Calculated properties

Crystal  Symmetry  Functional  Shear modulus [GPa]  Young's modulus [GPa]
tetragonal Cu3BSe4  No. 121  r2SCAN meta-GGA  29  79
orthorhombic Mg6NiO8  No. 65  r2SCAN meta-GGA  111  268
monoclinic OsSbS  No. 14  r2SCAN+rVV10  110  271
trigonal Ga2V4O9  No. 165  r2SCAN+rVV10  96  253
monoclinic SrGa2As2  No. 10  r2SCAN+rVV10  42  101
Hf2SnN MAX phase  No. 194  DFT (PBEsol)  86  219
tetragonal Nb3Ge  No. 86  r2SCAN meta-GGA  69  185
Rh2In3  P-3m1  r2SCAN meta-GGA  47  126
tetragonal Al4Bi3As  No. 121  r2SCAN+rVV10  30  75
tetragonal Sr3TiO5  No. 140  r2SCAN meta-GGA  48  121
tetragonal HoMn2Ge2  No. 139  r2SCAN meta-GGA  50  127
beta-VTeO4  -  r2SCAN+U  30  71
hexagonal EuGdPd2P2  No. 194  r2SCAN meta-GGA  45  117
tetragonal Zr4BN2  No. 91  r2SCAN meta-GGA  114  281
orthorhombic LaPO  No. 63  r2SCAN meta-GGA  45  113
orthorhombic Tl2BiTe3  No. 71  r2SCAN+rVV10  14  36